extra O atom at an interstitial site near the amorphous HfO$_{2}$/amorphous In$_{3}$GaZn$_{2}$O$_{8}$ interface, site in a-In$_{3}$GaZn$_{2}$O$_{8}$ at 5.4 Å from interface no. 2, bound to 2 O in the +2 state and to 2 In plus 1 Zn in the -2 state
functional: r²SCAN
remark: one site in one model; a metastable level in HSE06; the glass itself may hold the carrier; its depth differs with its charge; the same calculation in HSE06 missed its lab check
(+2/+1) charge transition level above the VBM of amorphous In$_{3}$GaZn$_{2}$O$_{8}$: 0.04 eV